{"formula": "MnAgAl2", "sg": "P4/mmm", "xc": "MACE-MPA-0 (machine-learned potential)", "remark": "without LO-TO splitting", "highest zone-center phonon [cm-1]": 278}
{"formula": "PtTe2", "case": "freestanding sheet", "xc": "HSEsol", "calculated band gap [eV]": 1.1}
{"formula": "La5Pb3Br", "sg": "P63/mcm", "xc": "DFT-LDA", "density of states within about 0.4 eV of the Fermi level [states/eV per atom]": 0.805}
{"formula": "LaAlO3", "sg": "Imma", "case": "+1% uniaxial strain along [001]", "experiment": "unstrained LaAlO3 (perovskite, R-3c): density 6.532 g/cm³ (from unit-cell volume)", "xc": "GGA-PBEsol", "lattice constant a [Å]": 5.334, "lattice constant b [Å]": 7.511, "lattice constant c [Å]": 5.416, "density [g/cm³]": 6.547, "mean distance to the nearest neighbour [Å]": 2.013, "shortest distance from La to its first shell of neighbours [Å]": 2.458}
{"formula": "Li2ZrTeO6", "sg": "R3", "case": "+1.6% biaxial strain in the (0001) plane", "xc": "GGA-PBE", "energy relative to the unstrained cell [meV/atom]": 3.350, "mean in-plane stress, positive in tension [GPa]": 3.276}
{"formula": "ordered In0.5GaAl0.5O3", "sg": "R3", "case": "+1% uniaxial strain along [1-100], other dimensions held", "xc": "GGA-PBEsol", "calculated smallest direct gap [eV]": 2.734}
{"formula": "In3NPSb", "sg": "P3m1", "xc": "GGA-PBEsol", "lattice constant a [Å]": 4.034, "lattice constant c [Å]": 10.41, "density [g/cm³]": 5.787, "mean distance to the nearest neighbour [Å]": 2.398}
{"formula": "ordered Cd0.25Zn0.75O", "sg": "R3m", "xc": "GGA-PBEsol", "formation energy [eV/atom]": -1.3}